K2ICl [P4/mmm] by PET-OMat-S (machine-learned potential) -> energy of mixing from KI and KCl in the Fm-3m structure 47.62 meV/atom